Computed values

When monoclinic NaAgPuCl5 in C2/c is calculated with HSE06, the calculated smallest direct gap is 3.38 eV.